Simulation summary

| Crystal | System | Theory | Remark | Quadrupole coupling C_Q of ¹⁷O [MHz] | Field-gradient asymmetry η |
|---|---|---|---|---|---|
| amorphous InGaZnO4 (cooled at 3 K/ps) | O atom (bonded to 1 In and 1 Ga; 3.28 Å from the defect) at an O vacancy (charge 0; the missing O was bonded to 1 In, 1 Ga and 2 Zn; nearest metals Ga at 1.7 Å, Zn at 1.7 Å, In at 2.6 Å, Zn at 2.8 Å and Ga at 3.7 Å) | r2SCAN | such values missed their lab check; a learned potential made the glass | 5.11 | 0.75 |